r²SCAN run on L12 InZr3 finished: g(EF) = 0.70 per eV per atom
r²SCAN run on NiCoCr (Imm2, orthorhombic) finished: g(EF) = 0.81 per eV per atom
r²SCAN run on Sc8P3Te3Se (R-3m) finished: g(EF) = 0.46 per eV per atom
r²SCAN run on Ni9MnNb2 (P4/mmm, tetragonal) finished: g(EF) = 0.26 per eV per atom